Computed values

Within RPA@PBEsol//r2SCAN+rVV10, CF2 on fluorinated α-Al2O3(0001) with 15.3 bridging F/nm² (molecular adsorption, coverage 0.73 nm⁻²) (remark: not checked against measurements) is found to have a binding energy to the surface (negative if bound) of -0.10 eV.

A surface O atom (bonded to Si, and to Sn of the adsorbate; 0.4 Å below the adsorbate-free surface's top heavy atom) beside the adsorbed product of the step O-Sn(NMe2)3* + NH3 → O-Sn(NH2)(NMe2)2* + HNMe2 (earlier: Sn(NMe2)4 binds at O-H and loses NMe2 as HNMe2) on α-cristobalite SiO2(101) with 4.9 Q³ silanols/nm² (θ = 0.61 nm⁻²) was studied in HSE06 ΔSCF on r2SCAN+rVV10 geometries (remark: its lab check passed, but had no case like this; the product may have lower forms), where its O 1s core ionization energy (relative to the vacuum level of the surface with no adsorbate, calibrated using one experimental peak) equals 536.86 eV and its oxygen 1s core-electron binding energy shift (ΔCEBE) from the same level in the substrate equals -1.10 eV.